With r2SCAN+rVV10 with HSE06 band edges, we obtain for vanadium (V, which isn't a vacancy) on Sb's site in BiSbTe3 (P2/m) (an ordered alloy, with the pure elements as reservoirs) (remark: an unsure finite-size correction; not checked against measurements) a formation energy with Fermi level in mid gap of -0.76 eV and a most stable charge with Fermi level in mid gap of -1 e. Calculations on the gas-phase protolysis ReCl5 + CH3OH → Re(CH3O)Cl4 + HCl with transition-state theory with Eckart tunneling on CCSD(T)//ωB97X-D3(BJ) (remark: the same calculation in ωB97M-V missed its lab check on rates; strong spin-orbit coupling is left out; its basis overbinds saddles with such heavy atoms, so the barrier is probably too low) yield a log10 of the rate constant in cm³ molecule⁻¹ s⁻¹ (100 °C, high-pressure limit) of -14.1, a log10 of the rate constant in cm³ molecule⁻¹ s⁻¹ (200 °C, high-pressure limit) of -14.1, a log10 of the rate constant in cm³ molecule⁻¹ s⁻¹ (300 °C, high-pressure limit) of -14.0 and a log10 of the rate constant in cm³ molecule⁻¹ s⁻¹ (400 °C, high-pressure limit) of -13.9. Calculations on a C atom (in CH3; bonded to 3 H, and to Zn of the surface) of reacted GaMe3 (split into C2H6Ga (on F and O) and CH3 (on Zn)) on fluorinated ZnO(10-10) surface of wurtzite, 11.9 F per nm² (coverage 0.75 per nm²) with HSE06 ΔSCF on r2SCAN+rVV10 geometries (remark: not checked against measurements; the surface is metastable, as it has a lower form; other products may be lower) yield a core-level C 1s binding-energy shift (relative to C bonded to 3 H and Ga in gaseous GaMe3) of 0.35 eV. With r2SCAN ΔSCF on r2SCAN+rVV10 geometries, we obtain for a Cl atom (bonded to Mo; Cl-Mo 2.28 Å) of intact adsorbed MoO2Cl2 on bare InP(110) (coverage 0.68 per nm²) (remark: its lab check passed, but had no case like this; less sure, as electrons probably drifted into a level that the hole pulls down) a core-level Cl 2p3/2 binding energy (from the vacuum level of the adsorbate-free surface, calibrated to one measured line) of 203.60 eV.